Computed values

Cr$_{2}$SSe$_{2}$ (#166)
functional: r2SCAN+rVV10
magnetic moment: 1.2 μB/atom

MgBeMn$_{2}$Te$_{4}$ (#8), +3% uniaxial strain along [010]
functional: HSE06 hybrid DFT
magnetic moment: 0.0 μB/atom

K2NiF4-type La$_{2}$NiO$_{4}$, +1.8% shear strain between [100] and [001]
functional: DFT (PBEsol)
remark: not the ground state
magnetic moment: 0.1 μB/atom

L12 Ni$_{3}$Ge, on the lattice of Mn3Ge
functional: DFT-LDA
magnetic moment: 0.0 μB/atom

CrFeIr$_{2}$ (#47)
functional: AM05
remark: doubtful: it relaxed to a cell whose proportions differ from the given one's by over 8%
magnetic moment: 0.5 μB/atom

C10H8Cl2CuI2N2 (P-1)
functional: HSE06+D3(BJ)
magnetic moment: 0.0 μB/atom

RbFeI$_{3}$ (#194), spins up-down-up-down
functional: LDA (VWN)
magnetic moment: 0.0 μB/atom

CoCd$_{2}$ (#70)
functional: r2SCAN meta-GGA
magnetic moment: 0.4 μB/atom

BaCaMn$_{4}$As$_{4}$ (#6)
functional: WC
magnetic moment: 0.0 μB/atom

CrHgO$_{2}$ (#166), spins up-up-down-down
functional: HSE06 hybrid DFT
magnetic moment: 0.0 μB/atom

ZrMnPt2 (I-4m2), spins up-up-down
functional: AM05
magnetic moment: 0.3 μB/atom

Fe$_{5}$Ni$_{6}$Al (#71), +1.5% uniaxial strain along [001]
functional: BEEF-vdW
magnetic moment: 1.3 μB/atom

γ-MnS (P63mc), at 4.5 GPa
functional: HSE12s
remark: not the ground state
magnetic moment: 2.5 μB/atom

NaInMoF$_{6}$ (#149)
functional: optB86b-vdW
magnetic moment: 0.2 μB/atom

CuSnF$_{6}$ (#163)
functional: r2SCAN+rVV10
magnetic moment: 0.1 μB/atom

Ba$_{2}$CoPO$_{6}$ (#225), spins ferromagnetic
functional: TASK
magnetic moment: 0.4 μB/atom

TaCoAgAl (#216), on the lattice of TaRuAgAl
functional: DFT-LDA
magnetic moment: 0.0 μB/atom

Li$_{2}$NiBr$_{5}$ (#8)
functional: r2SCAN meta-GGA
magnetic moment: 0.0 μB/atom

Gd3In5O12 (Ia-3d)
functional: HSE12s
magnetic moment: 1.1 μB/atom

V2GaS4 (I41/amd), +2% uniaxial strain along [110], other dimensions held
functional: r2SCAN meta-GGA
magnetic moment: 0.0 μB/atom

U$_{2}$Fe$_{3}$Al (#194)
functional: r2SCAN meta-GGA
remark: doubtful
magnetic moment: 0.3 μB/atom

MnRh$_{2}$In (#123)
functional: HSE06 hybrid DFT
magnetic moment: 1.2 μB/atom

NbTa$_{2}$Fe$_{3}$ (#123)
functional: DFT-LDA
magnetic moment: 0.4 μB/atom

wolframite-type nickel(II) molybdate, spins parallel
functional: HSE06 hybrid DFT
magnetic moment: 0.3 μB/atom